| compound | symmetry | system | functional | remark | result |
|---|---|---|---|---|---|
| Zn8SSe7 | P3m1, No. 156 | neutral zinc vacancy (site 1 of 8), 48-atom cell | SOGGA11 | doubtful: the moment doesn't fit the electron count, so bands are partly filled on this k-mesh | theoretical widest band gap in the vicinity of the Fermi level 1.780 eV; theoretical energy gap between occupied and unoccupied states 0.000 eV |
| ZnSc6Te2 | P-62m, No. 189 | - | r²SCAN | - | density of electronic states g(E) within roughly 0.4 eV on either side of the Fermi level 1.033 states/eV per atom |
| AlB2-type yttrium disilicide | - | substitutional arsenic impurity at the silicon site, 6.25% As | LAK | - | density of electronic states g(E) within roughly 0.4 eV on either side of the Fermi level 0.474 states/eV per atom |
| AlRh5Ti4 | P4/mmm, No. 123 | (110) slab, 4.1 Å film | r²SCAN | - | density of electronic states g(E) within roughly 0.2 eV on either side of the Fermi level 0.814 states/eV per atom |
| tetradymite Bi2Te2S | - | substitutional phosphorus impurity at the tellurium site, 1 in 14 | HSE06+D3(BJ) | - | ΔE_sub 1.64 eV |
| hcp Ag | P63/mmc | Fe substituting for Ag, 1 in 36 | r2SCAN+rVV10 | - | density of electronic states g(E) within roughly 0.4 eV on either side of the Fermi level 0.318 states/eV per atom; electron spin polarization in an energy window around E_F -17.50 %; largest local magnetic moment (spin contribution) 3.408 μB |
| Hf5MoSi4 | P4/m | neutral Hf interstitial, 30-atom cell | GGA-PBEsol | - | density of electronic states g(E) within roughly 0.4 eV on either side of the Fermi level 0.509 states/eV per atom |
| IrKCs2F6 | Fm-3m, No. 225 | (110) slab, 9.6 Å film | r²SCAN | - | E_surf 0.41 J/m2 |
| In6TeS2Se3 | Cm, No. 8 | neutral sulfur vacancy (site 2 of 2), 36-atom cell | r2SCAN+D3(BJ) | - | average outward displacement of the defect's nearest neighbors -0.275 angstrom; maximum change in position of a host atom 0.448 angstrom |
| CaIrPtSi2 | P4/nmm | - | PET-OMAD-S (machine-learned potential) | - | compression modulus 146 GPa |
| Nb2In5 | P4/mbm | (100) surface, 15.0 Å film | rev-vdW-DF2 | - | density of electronic states g(E) within roughly 0.2 eV on either side of the Fermi level 0.689 states/eV per atom |
| BiPtCa4O | I4mm, No. 107 | neutral oxygen vacancy, 35-atom cell | r²SCAN | - | average outward displacement of the defect's nearest neighbors 0.118 angstrom; maximum change in position of a host atom 0.157 angstrom |
| WMoSe4 | P-6m2 | Fe substituting for W, 1 in 4 | HSE | doubtful: the k-points may have missed a band edge, or a crossing of bands | theoretical energy gap between occupied and unoccupied states 0.108 eV |
| RhCuSiS4 | Imma, No. 74 | neutral silicon self-interstitial, 56-atom cell, from the pure elements | GGA-PBEsol | - | formation energy E_f 2.71 eV |
| Al4Cu | I4/mmm, No. 139 | neutral oxygen in an interstitial position, 25-atom cell | LDA+U | doubtful: the k-mesh, or the interpolation on it, may be too coarse | density of electronic states g(E) within roughly 0.4 eV on either side of the Fermi level 0.313 states/eV per atom |
| LaCa2Se3 | P-3m1, No. 164 | neutral selenium self-interstitial, 24-atom cell, from the pure elements | PET-OMat-S (machine-learned potential) | - | formation energy E_f 1.22 eV |